DFT results

According to r²SCAN+rVV10, C18H30F2O2P2 (P-1) has a volume of 8 Å³ per atom.
According to DFT-r2SCAN, ordered TiIrCuGa0.5Al0.5 (P-4m2, no. 115) has a volume of 14 Å³ per atom.